{"compound": "Cd3ZnSe3Te", "space_group": "P3m1", "system": "Bi substituting for Te, 1 in 4", "method": "revPBE", "remark": "doubtful: the moment doesn't fit the electron count, so bands are partly filled on this k-mesh", "cell spin magnetic moment [μ_B]": 0.556, "largest single-site spin moment (m_max) [μ_B]": 0.252}
{"compound": "Ga3Te2Se", "space_group": "C2/m", "system": "Cd-for-Ga substitution (next to 1 Ga, 2 Se and 1 Te), 1 in every 18 substituted", "method": "rSCAN", "remark": "doubtful", "cell spin magnetic moment [μ_B]": 0.456, "largest single-site spin moment (m_max) [μ_B]": 0.056}
{"compound": "Ge2AlSi13", "space_group": "P1", "system": "short dopant–dopant distance", "method": "r2SCAN", "cell spin magnetic moment [μ_B]": 0.000, "largest single-site spin moment (m_max) [μ_B]": 0.000, "pair interaction energy (negative = attractive) [eV]": -0.030}
{"compound": "InGa2Al3N6", "space_group": "P3m1", "system": "Ge-for-Al substitution (site 2 of 3), 1 in every 9 substituted", "method": "LDA", "remark": "doubtful", "cell spin magnetic moment [μ_B]": 0.003, "largest single-site spin moment (m_max) [μ_B]": 0.000}
{"compound": "GeSi5N8", "space_group": "Pm", "system": "neutral N vacancy (site 6 of 8), 28-atom cell", "method": "PBE+D3", "remark": "doubtful", "cell spin magnetic moment [μ_B]": 0.500, "largest single-site spin moment (m_max) [μ_B]": 0.176}
{"compound": "BaCuF4", "space_group": "Cmc21", "system": "neutral vacant F site (site 3 of 4), cell size N_atoms = 24", "method": "PBEsol", "cell spin magnetic moment [μ_B]": 1, "largest single-site spin moment (m_max) [μ_B]": 0.587}
{"compound": "Ga4Te2SeS", "space_group": "P3m1", "system": "Zn substituting for Ga (site 1 of 4), 1 in 16", "method": "PBE+D3(BJ)", "remark": "doubtful: the moment doesn't fit the electron count, so bands are partly filled on this k-mesh", "cell spin magnetic moment [μ_B]": 0.554, "largest single-site spin moment (m_max) [μ_B]": 0.028}
{"compound": "ordered Mg0.75Zn0.25O", "space_group": "Pm-3m", "system": "Ag-for-Zn substitution, 1 in every 4 substituted", "method": "PBEsol+D3(BJ)+U", "remark": "doubtful: the moment doesn't fit the electron count, so bands are partly filled on this k-mesh", "cell spin magnetic moment [μ_B]": 0.645, "largest single-site spin moment (m_max) [μ_B]": 0.221}
{"compound": "ordered Ge0.5Si0.5O2", "space_group": "Cmmm", "system": "neutral vacant Ge site, +2% biaxial strain in the (001) plane ({001} in the parent tetragonal cell), 24-atom supercell", "method": "PBE", "remark": "doubtful: the moment doesn't fit the electron count, so bands are partly filled on this k-mesh", "cell spin magnetic moment [μ_B]": 3.24, "largest single-site spin moment (m_max) [μ_B]": 0.483}
{"compound": "tantalum pentoxide (Ta2O5)", "space_group": "Cmmm", "system": "neutral vacant Ta site, cell size N_atoms = 28", "method": "PBE", "remark": "doubtful: the moment doesn't fit the electron count, so bands are partly filled on this k-mesh", "cell spin magnetic moment [μ_B]": 2.107, "largest single-site spin moment (m_max) [μ_B]": 0.839}
{"compound": "GaAl2N3", "space_group": "P63mc", "system": "neutral vacant N site (next to 1 Al and 3 Ga), cell size N_atoms = 48", "method": "HSE06", "remark": "doubtful", "cell spin magnetic moment [μ_B]": 0.500, "largest single-site spin moment (m_max) [μ_B]": 0.076}
{"compound": "columbite titanium dioxide", "system": "Ga-for-Ti substitution, 25% Ga doping", "method": "PBEsol", "cell spin magnetic moment [μ_B]": 1, "largest single-site spin moment (m_max) [μ_B]": 0.319}
{"compound": "HfZrS2Te2", "system": "neutral vacant Te site (next to 1 Hf and 2 Zr) in a sheet, cell size N_atoms = 36", "method": "PBEsol", "remark": "doubtful: the moment doesn't fit the electron count, so bands are partly filled on this k-mesh", "cell spin magnetic moment [μ_B]": 1.492, "largest single-site spin moment (m_max) [μ_B]": 0.139}
{"compound": "InGaS3", "space_group": "Cm", "system": "Cd-for-In substitution (6-fold site), 25% Cd doping", "method": "RPBE", "cell spin magnetic moment [μ_B]": 1, "largest single-site spin moment (m_max) [μ_B]": 0.307}
{"compound": "ScSbO4", "space_group": "I-4", "system": "F-for-O substitution, 6.25% F doping", "method": "PBE", "cell spin magnetic moment [μ_B]": 1, "largest single-site spin moment (m_max) [μ_B]": 0.227}
{"compound": "lithium aluminate (LiAlO2)", "space_group": "P3m1", "system": "Pb-for-Al substitution, 1 in every 9 substituted", "method": "WC", "cell spin magnetic moment [μ_B]": 1, "largest single-site spin moment (m_max) [μ_B]": 0.164}